Calculated properties

When TiTaO4 in I-4m2 is calculated with CHGNet 0.3.0 (machine-learned potential) (remark: without LO-TO splitting), the highest zone-center phonon is 434 cm⁻¹.
We ran DFT-PBEsol on orthorhombic perovskite yttrium scandate (uniaxial [100] strain of +0.5%) and found that its onset of strong absorption (10 per μm) is 4.845 eV, its reflectance at 589 nm is 15.17 %, its refractive index at 589 nm is 2.276, its extinction coefficient at 589 nm is 0.000, its refractive index at 193 nm is 2.576 and its extinction coefficient at 193 nm is 1.234.
We ran DFT-PBEsol on Y4Zn3Ga in R-3m (P = 3 GPa) and found that its volume is 21.0 Å³ per atom.
We ran DFT-PBEsol on Mn2Rh3Sb in P-3m1 (+1.5% (0001) biaxial strain) and found that its lattice constant a is 4.406 Å, its lattice constant c is 5.303 Å, its density is 10.06 g/cm³, its mean distance to the nearest neighbour is 2.607 Å, its shortest distance from Mn to its first shell of neighbours is 2.585 Å and its longest distance from Mn to its first shell of neighbours is 3.129 Å.